Simulation summary

InGaZnO4 (amorphous, low density, 5.24 g/cm³), O atom (bonded to 1 In, 1 Ga and 1 Zn at 1.84 to 2.07 Å), defect-free, quenched sample 8; r2SCAN with semicore states (remark: such values missed their lab check; a learned potential made the glass); quadrupole coupling C_Q of ¹⁷O 4.69 MHz